1. polar o-Hf$_{0.5}$Zr$_{0.5}$O$_{2}$ co-doped on the cation sublattice with Sc (6.25%) and Ta (6.25%), fully relaxed at zero stress, one Hf$_{14}$Zr$_{14}$Sc$_{2}$Ta$_{2}$O$_{64}$ special quasirandom structure, uniform switching path that exchanges the polar and spacer layers: DFT-r2SCAN (remark: not checked against measurements; another path to the same state is lower) switching barrier 60.6 meV per formula unit
2. polar orthorhombic (Pca21) Hf0.5Zr0.5O2 with Ca on 3.12% of the cation sites and compensating vacancies on 1.56% of the O sites, (001) film at -2% biaxial strain, one quasi-random Zr16Hf15CaO63 cell, lowest unconstrained path found for polarization reversal in 32 formula units: DFT-PBEsol (remark: not checked against measurements; the path passes a structure below both polar states) switching barrier 27.5 meV per formula unit
3. Pca2₁ HfO$_{2}$, (101) film, ε$_{biax}$ = -3%, homogeneous ferroelectric switching, oxygen-crossing path, Pbcm intermediate structure: r²SCAN+rVV10 (remark: not checked against measurements) switching barrier 130.6 meV per formula unit, spontaneous polarization (half the charge switched along c) 66.3 μC/cm², spontaneous polarization (normal to the film) 49.1 μC/cm²
4. polar o-ZrO$_{2}$ co-doped on the cation sublattice with Y (3.12%) and Nb (3.12%), σ = 0, Zr$_{30}$YNbO$_{64}$ SQS (one configuration), lowest path found for P reversal of 32 f.u., no constraint on the path: r²SCAN+rVV10 (remark: not checked against measurements) switching barrier 32.5 meV per formula unit
5. ZrO$_{2}$ (Pca2₁) doped with Ge at 6.25% of the cation sublattice, (111) film, -2% biaxial strain, Zr$_{30}$Ge$_{2}$O$_{64}$ SQS cell, homogeneous polarization switching with polar and spacer layers interchanged: DFT (LDA) (remark: not checked against measurements; probably an upper bound) switching barrier 8.4 meV per formula unit
6. wurtzite AlN with 16.7% Lu on the cation sublattice, (0001) layer, +2% biaxial strain, one quasi-random Al$_{40}$Lu$_{8}$N$_{48}$ structure, lowest polarization-inversion path found with no constraint on the path, 48 formula units: DFT (LDA) (remark: not checked against measurements) switching barrier 66.9 meV per formula unit
7. wurtzite GaN with 16.7% La on the cation sublattice, (0001) film, -2% biaxial strain, Ga$_{40}$La$_{8}$N$_{48}$ SQS cell, homogeneous polarization switching via the h-BN-like structure: r²SCAN+rVV10 (remark: not checked against measurements) switching barrier 472.4 meV per formula unit, energy of the reversed state relative to the start, with the dopants left in place 11.7 meV per formula unit, spontaneous polarization (half the charge switched along c) 129.0 μC/cm²
8. polar orthorhombic (Pca21) HfO$_{2}$ with Mg on 6.25% of the cation sites and compensating vacancies on 3.12% of the O sites, σ = 0, Hf$_{30}$Mg$_{2}$O$_{62}$ SQS (one configuration), lowest path found for P reversal of 32 f.u., no constraint on the path: DFT-PBEsol (remark: not checked against measurements) switching barrier 35.7 meV per formula unit
9. polar orthorhombic (Pca21) Hf$_{0.5}$Zr$_{0.5}$O$_{2}$ with Sc on 6.25% of the cation sites and compensating vacancies on 1.56% of the O sites, (001)-oriented film at -3% epitaxial strain, biaxial, one Hf$_{15}$Zr$_{15}$Sc$_{2}$O$_{63}$ special quasirandom structure, uniform switching through the t-phase: DFT-PBEsol (remark: not checked against measurements) switching barrier 44.3 meV per formula unit, energy of the reversed state relative to the start, with the dopants left in place 6.5 meV per formula unit, spontaneous polarization (half the charge switched along c) 59.2 μC/cm²
10. wurtzite ZnO with 66.7% Mg on the cation sublattice, stress-free, single Mg$_{32}$Zn$_{16}$O$_{48}$ special quasirandom structure, collective polarization reversal through the hexagonal-BN-like intermediate: DFT-r2SCAN (remark: not checked against measurements) switching barrier 22.3 meV per formula unit, energy of the reversed state relative to the start, with the dopants left in place -0.2 meV per formula unit
11. polar orthorhombic (Pca21) Hf0.5Zr0.5O2 with W on 12.5% of the cation sites and compensating vacancies on 6.25% of the cation sites, stress-free, one quasi-random Zr14Hf12W4O64 cell, uniform polarization reversal with oxygen crossing the cation planes, through Pbcm: r²SCAN+rVV10 (remark: not checked against measurements; the polar phase is strongly distorted; the band's highest image may be no saddle) switching barrier 184.5 meV per formula unit
12. HfO$_{2}$ (Pca2₁) doped with Ce at 6.25% of the cation sublattice, (001)-oriented film at -1% epitaxial strain, biaxial, one Hf$_{30}$Ce$_{2}$O$_{64}$ special quasirandom structure, uniform switching through the t-phase: DFT-PBEsol (remark: not checked against measurements) switching barrier 66.8 meV per formula unit, energy of the reversed state relative to the start, with the dopants left in place 2.8 meV per formula unit, spontaneous polarization (half the charge switched along c) 54.6 μC/cm²
13. w-GaN:(Mg,O) with Mg substituting 2.08% of cations and O substituting 2.08% of anions, σ = 0, Ga$_{47}$MgN$_{47}$O SQS (one configuration), lowest path found for P reversal of 48 f.u., no constraint on the path: r²SCAN+rVV10 (remark: not checked against measurements) switching barrier 117.1 meV per formula unit
14. HfO$_{2}$ (Pca2₁) doped with Si at 6.25% of the cation sublattice, Hf$_{30}$Si$_{2}$O$_{64}$ SQS (one configuration), (001) film strained biaxially by 0%, collective polarization reversal, anions crossing the cation planes, Pbcm-mediated: HSE06 on r²SCAN+rVV10 geometries (remark: not checked against measurements) switching barrier 220.7 meV per formula unit
15. polar orthorhombic (Pca21) Hf0.5Zr0.5O2 with Ga on 6.25% of the cation sites, Sc on 6.25% of the cation sites and compensating vacancies on 3.12% of the O sites, stress-free, one quasi-random Hf14Zr14Ga2Sc2O62 cell, uniform polarization reversal with oxygen crossing the cation planes, through Pbcm: r²SCAN+rVV10 (remark: not checked against measurements; a more distorted form of the stress-free polar phase is lower; includes an atom's hop to another site) switching barrier 136.9 meV per formula unit, energy of the reversed state relative to the start, with the dopants left in place 8.8 meV per formula unit, spontaneous polarization (half the charge switched along c) 73.6 μC/cm²
16. wurtzite Al0.67Sc0.33N with La on 16.7% of the cation sites, (0001) film at +1% biaxial strain, one quasi-random Al24Sc16La8N48 cell, lowest unconstrained path found for polarization reversal in 48 formula units: r²SCAN+rVV10 (remark: not checked against measurements) switching barrier 29.7 meV per formula unit